DFT results

| compound | space group | system | theory | remark | result | experiment |
|---|---|---|---|---|---|---|
| LiNbO3-type MgTiO3 | R3c | -1% biaxial strain in the (0001) plane | DD-RSH-CAM | - | calculated VBM–CBM gap 6.66 eV | unstrained MgTiO3 (R-3): band gap = 3.7 eV (298 K) |
| C6H4BrNO | P21 | at 3 GPa | r2SCAN+D3(BJ) | - | lowest optical phonon frequency at Γ (imaginary shown as negative) 59.02 cm^-1 | - |
| inverse perovskite Ti₃InN | - | +2% biaxial strain in the (001) plane, other dimensions held | DFT-r2SCAN | - | E(ε) − E(0) 9.663 meV per atom; avg. in-plane stress (+ = tension) 5.430 GPa | - |
| cubic CdS | F4̄3m | +3% uniaxial strain along [110] | Stillinger-Weber (force field) | - | E(ε) − E(0) 6.969 meV per atom; uniaxial stress (tension positive) 2.964 GPa | - |
| CuPd₄Se | C2/m | - | DFT-PBEsol | without LO-TO splitting | ω_max(Γ) 213 cm^-1 | - |
| Mg₂Zn₆SeSTe₆ | Cm | on the lattice of Cd2Zn6SeSTe6 | DFT-PBEsol | - | calculated VBM–CBM gap 1.25 eV | - |
| NaLiZnO₂ | P3m1 | - | DFT-HSE06 | - | mean atomic volume 10.9 Å³ per atom | - |
| rock-salt ZnTe | - | - | SCAN | - | electronic DOS in a window of about ±0.2 eV centered on the Fermi energy 0.483 states/eV per atom; avg. Fermi velocity v_F 6.567 10⁵ m/s | - |
| CoNi₂In₄ | R3̄m | - | MACE-MPA-0 (machine-learned potential) | without LO-TO splitting | ω_max(Γ) 214 cm^-1 | - |
| Hf5Mn4Cu | P4/mmm | +2.4% uniaxial strain along [110] | DFT-HSE06 | - | calculated VBM–CBM gap 0.00 eV | - |
| V₄CoNi₄ | I4/mmm | - | vdW-DF-cx | doubtful: it includes the strain energy of another functional's geometry | E_form -0.14 eV per atom | - |
| TiNb3Ga4 | Pmm2 | +1% biaxial strain in the (001) plane | PET-MAD-S 1.6 (machine-learned potential) | - | E(ε) − E(0) 2.741 meV per atom; avg. in-plane stress (+ = tension) 2.692 GPa | - |
| Ta3W2Mo3 | Pmmm | - | DFT (LDA) | - | electronic DOS in a window of about ±0.2 eV centered on the Fermi energy 0.508 states/eV per atom | - |
| YInOS₂ | P4/nmm | - | OFR2 | - | directionally averaged hole effective mass (harmonic mean) 0.741 mₑ | - |
| Hf₂ReS₃Se₃ | Cm | - | r2SCAN+D3(BJ) | - | lattice constant a 12.87 Å; lattice parameter b 3.423 Å; c 10.23 Å; density ρ 7.436 g/cc; mean nearest-neighbor separation 2.513 Å; angle β between the conventional lattice vectors a and c 119.7 deg | - |
| Sr₂NiO₃Br | P4/nmm | - | PET-OMat-S (machine-learned potential) | without LO-TO splitting | ω_max(Γ) 501 cm^-1 | - |